Calculated properties

Crystal & Symmetry & Functional & Result \\
\hline
C24H32CuN4O6 & P-1 & r2SCAN+rVV10 & electron DOS mass m_de 8.9 m_e; effective density of states for electrons at room temperature 6.6e+20 cm⁻³; energy difference from the first conduction band to the next with the same spin 1.57 eV; separation between the spin-up and spin-down conduction band minima 1.58 eV; effective hole mass 22 m_e; hole DOS mass m_dh 7.4 m_e \\
Rb₃HoAc₂Te₆ & C2/m & r2SCAN+rVV10 & electron DOS mass m_de 1.2 m_e; effective density of states for electrons at room temperature 3.3e+19 cm⁻³; splitting between the lowest and second-lowest conduction bands 0.19 eV; effective hole mass 0.79 m_e; hole DOS mass m_dh 1.3 m_e; hole effective density of states (Nv) at room temperature 3.9e+19 cm⁻³ \\
ordered LiI₀.₂₅Cl₀.₇₅ & Pmn2₁ & DFT (r2SCAN) & electron DOS mass m_de 0.47 m_e; effective density of states for electrons at room temperature 8.1e+18 cm⁻³; splitting between the lowest and second-lowest conduction bands 1.22 eV; effective hole mass 3.4 m_e; hole DOS mass m_dh 4.7 m_e; hole effective density of states (Nv) at room temperature 2.5e+20 cm⁻³ \\
Co3Se4O10Cl2 & C2/m & r2SCAN+U & electron DOS mass m_de 5.8 m_e; effective density of states for electrons at room temperature 3.5e+20 cm⁻³; energy difference from the first conduction band to the next with the same spin 0.04 eV; separation between the spin-up and spin-down conduction band minima 0.03 eV; effective hole mass 2.5 m_e; hole DOS mass m_dh 2.8 m_e \\